According to PBE, CrC (#225) (remark: without LO-TO splitting) has a top optical phonon of 452 cm-1.
At the r2SCAN level, a 2D sheet of ReMoS4 (+1.6% equibiaxial in-plane strain) shows a lowest optical phonon at the zone centre (negative if imaginary) of 138.7 cm⁻¹.
According to LDA, ZrI4 (#13) (under uniaxial strain of +1.2% in the [100] direction) has an energy relative to the unstrained cell of 0.262 meV/atom and a uniaxial stress, positive in tension of 0.180 GPa.
According to HSE06, ordered Sc0.6In0.4N (#166) ((0001) plane strained biaxially by +1.5%) has a calculated smallest direct gap of 3.208 eV.
According to SevenNet-l3i5 (machine-learned potential), Ta3HfO8 (#65) (remark: without LO-TO splitting) has a top optical phonon of 489 cm-1.
According to PBE, a sheet of As2STe2 (remark: doubtful) has an electron affinity of 5.2 eV.
At the LDA level, O3-type CrNaS2 shows a hole mass (harmonic mean over directions) of 1.869 m_e and a largest spin moment on one atom of 2.808 μB. Experiment gives it an ordered moment of 2.48 μB (for Cr, powder neutron diffraction).
According to MACE-MPA-0 (machine-learned potential), ZnSiAs2 (#160) has a volume of 23 Å³/atom.
According to HSE06@PBE, LiO4I (I41/a) has a calculated smallest direct gap of 4.306 eV.
According to PBEsol, MgZnO2 (Pm) (+2% biaxial strain in the (010) plane, other dimensions held) has a hole mass (harmonic mean over directions) of 0.845 m_e, an energy relative to the unstrained cell of 7.724 meV/atom and a mean in-plane stress, positive in tension of 5.341 GPa.
According to GFN1-xTB (tight binding), fluorite-type CoSi2 ((110) plane strained biaxially by +1.6%) has an energy relative to the unstrained cell of 4.198 meV/atom and a mean in-plane stress, positive in tension of 2.701 GPa.
At the PBE0 level, CdRb2F2Cl2 (#123) (lattice fixed to that of K2CdF2Cl2) shows a calculated band gap of 5.5 eV.